{"formula": "clean (110)-oriented InAs surface", "case": "surface In atom (bonded to 3 As, and to N of the adsorbate; 0.2 Å below the adsorbate-free surface's top heavy atom) beside the adsorbed product of the step NH3 → NH2* + H* (NH3 dissociates at a bond to H), adsorbate coverage of 0.64 per nm²", "xc": "HSE06 ΔSCF on r²SCAN+rVV10 geometries", "remark": "its lab check passed, but had no case like this; the product may have lower forms", "In 3d5/2 binding energy shift relative to the substrate peak [eV]": -0.29}
{"formula": "clean bixbyite In2O3(111) surface", "case": "surface In atom (bonded to 5 O, and to F of the adsorbate; 1.2 Å below the adsorbate-free surface's top heavy atom; one of 4 alike) beside reacted MoF6 (split into F5MoO (with O from the slab, on In) and F (on In)), adsorbate coverage of 0.56 per nm²", "xc": "r²SCAN ΔSCF on r²SCAN+rVV10 geometries", "remark": "its lab check passed, but had no case like this; other products may be lower", "In 3d5/2 binding energy shift relative to the substrate peak [eV]": 0.20, "In 3d5/2 BE shift from the substrate line (initial-state part only) [eV]": 0.03, "final-state contribution to the In 3d5/2 core-level shift relative to the substrate peak [eV]": 0.17}